1. a-SiO2 (4.1 OH/nm²), MoO2Cl2 adsorbed on a full inhibitor layer of pinacolborane (bound by HBpin + H* → BC6H12O2* + H2; 2.8 per nm²), A = 1.45 nm² per cell: transition-state theory on ωB97M-V//r2SCAN+rVV10 (remark: not checked against measurements; one patch of a glass that a learned potential made; the reference layer relaxed to a lower form; the slab has a lower form; with estimated vibrations) base-10 logarithm of the rate constant for desorption of the intact molecule in s⁻¹ at 250 °C 12.9